{"formula": "Br-adsorbed Cu(110) (θ = 2.8 Br/nm², initially adsorbate-free surface)", "case": "removal of one surface atom as Cu(g), 0.72 nm² cell", "xc": "r2SCAN+rVV10", "remark": "not checked against measurements; an upper bound", "E_rem, lowest value among the sites found, any ligands sourced from the surface [eV]": 4.41}
{"formula": "Si0.5Ge0.5(100), with OH on each dimer's Si and H on its Ge, on alternate sides of the row, after replacing 3.3 OH per nm² by F", "case": "removal of one surface atom as GeF4(g), 1.23 nm² cell", "xc": "rev-vdW-DF2//r2SCAN+rVV10", "remark": "not checked against measurements; an upper bound; one random arrangement of the alloy", "E_rem, lowest value among the sites found, any ligands sourced from the surface [eV]": 8.74}
{"formula": "F-adsorbed Si(100) (θ = 3.4 F/nm², clean starting surface: p(2×2), buckled dimers)", "case": "removal of one surface atom as SiF4(g), 1.18 nm² cell", "xc": "r2SCAN+rVV10", "remark": "not checked against measurements; an upper bound", "E_rem, lowest value among the sites found, any ligands sourced from the surface [eV]": 4.25}
{"formula": "Br-adsorbed Ge(100) (θ = 6.3 Br/nm², clean starting surface: p(2×2), buckled dimers)", "case": "removal of one surface atom as GeBr2(g), 1.28 nm² cell", "xc": "RPBE//r2SCAN+rVV10", "remark": "not checked against measurements; an upper bound", "E_rem, lowest value among the sites found, any ligands sourced from the surface [eV]": 1.63}
{"formula": "initially bare Al(111), after adsorbing 21.8 F per nm²", "case": "removal of one surface atom as Al(g), 0.83 nm² cell", "xc": "RPBE//r2SCAN+rVV10", "remark": "not checked against measurements; a rebuilt layer, which a real surface needn't reach; an upper bound", "E_rem, lowest value among the sites found, any ligands sourced from the surface [eV]": 3.98}
{"formula": "AlN(0001) with every outermost Al singly capped (NH2:NH3 = 3:1), following NH2 → Cl ligand exchange at 9.0 nm⁻²", "case": "removal of one surface atom as AlCl3(g), 1.00 nm² cell", "xc": "HSE06//r2SCAN+rVV10", "remark": "not checked against measurements; an upper bound; the polar slab has an unscreened field", "E_rem, lowest value among the sites found, any ligands sourced from the surface [eV]": 3.59}
{"formula": "H-adsorbed β-Ga2O3(010) (rearranged, initially bare, 2.9 atoms/nm²)", "case": "removal of one surface atom as H2O(g), 1.37 nm² cell", "xc": "RPBE//r2SCAN+rVV10", "remark": "not checked against measurements; a rebuilt layer, which a real surface needn't reach; an upper bound", "E_rem, lowest value among the sites found, any ligands sourced from the surface [eV]": 1.61}
{"formula": "hydroxylated (-111) surface of monoclinic HfO2 (2.3 μ1-OH and 2.3 bridging OH per nm²) with 6.1 HCl per nm² adsorbed", "case": "removal of one surface atom as H2O(g), 1.31 nm² cell", "xc": "r2SCAN+rVV10", "remark": "not checked against measurements; an upper bound", "E_rem, lowest value among the sites found, any ligands sourced from the surface [eV]": 0.89}